Computed values

[r2SCAN meta-GGA] Y3Cu3Zn8 (Immm): color coordinate L* = 83, a* value = 3, b* coordinate in CIELAB colour space = 9, C* value in CIELAB color space = 10
[r2SCAN meta-GGA] Rh2ZrSn (I4/mmm): real dielectric function ε1(633 nm) = 18, imaginary part of the dielectric function at 633 nm = 20
[r2SCAN meta-GGA] Cu1 Se1 (F-43m, no. 216): color coordinate L* = 88, a* value = 2, b* coordinate in CIELAB colour space = 53, C* value in CIELAB color space = 53
[r2SCAN meta-GGA] Co2 Ge1 Ni1 (P4/mmm, no. 123): spectral width of the hyperbolic regime = 0.00 eV, average interband dielectric loss factor ε″ over the 800–2500 nm band = 43
[r2SCAN meta-GGA] In1 O5 Sr2 Zn1 (Cmc21, no. 36): magnitude of e²qQ/h at the In site = 130 MHz, highest In NQR frequency = 21.3 MHz
[r2SCAN meta-GGA] Al7 Mg3 Pt4 (C2/m, no. 12): Drude plasma energy ħΩ_p = 4.71 eV, Fermi-surface rms average of vF = 6.67 ×10⁵ m/s, ρλ = 16.0 ×10⁻¹⁶ Ω m², minimum plasma frequency = 3.70 eV, largest principal plasma frequency = 5.90 eV, figure of merit ρλ along the optimal transport axis = 11.0 ×10⁻¹⁶ Ω m²
[r2SCAN meta-GGA] Ge2 Ni1 Pd1 Sr1 (I-4m2, no. 119): magnitude of e²qQ/h at the Ni site = 0.419 MHz, highest Ni NQR frequency = 0.209 MHz, EFG tensor eigenvalue Vzz for Pd = 2.91 ×10²¹ V/m², asymmetry parameter η of the Pd EFG tensor = 0.00, magnitude of e²qQ/h at the Pd site = 46.4 MHz, highest Pd NQR frequency = 13.9 MHz
[r2SCAN meta-GGA] Ag4 Au8 Sb1 (Pmm2, no. 25): Sb 5p PDOS per atom integrated over occupied states = 3.5, occupied Sb 5p band center relative to the Fermi level = -3.46 eV
[r2SCAN shifted to the HSE06 gap] Ba2 F7 Y1 (P21/c, no. 14): static index of refraction (electronic only) = 1.52, high-frequency dielectric constant ε∞ = 2.32, 589 nm refractive index = 1.53, static electronic birefringence = 0.005, Δn at 589 nm = 0.005, Abbe number (νd) = 95
[r2SCAN meta-GGA] Cu2 Mg1 Sc2 (P4/mbm, no. 127): B0 = 79 GPa
[r2SCAN meta-GGA] B2 Na3 Nd1 O6 (P21/c, no. 14): B0 = 68 GPa
[r2SCAN meta-GGA] Ti3CoNi2 (P-3m1): total magnetic moment per atom = 0.22 Bohr magnetons per atom
[r2SCAN+U] F6 K1 Pu1 Rb2 (P21/c, no. 14): formation energy = -3.43 eV per atom
[r2SCAN meta-GGA] Al1 Ga7 La2 (P-4m2, no. 115): worst-axis resistivity scaling figure of merit ρ0 × λ = 25.4 ×10⁻¹⁶ Ω m²
[r2SCAN meta-GGA] Ga4 Rh3 Sr2 Zn1 (P-4m2, no. 115): worst-axis resistivity scaling figure of merit ρ0 × λ = 27.0 ×10⁻¹⁶ Ω m²
[r2SCAN shifted to the HSE06 gap+SOC] Ba4BiAsBr2 (P2/m): b-axis refractive index at 589 nm = 2.61, RI at 589 nm (along c) = 2.73, refractive index along a* (λ = 589 nm) = 2.84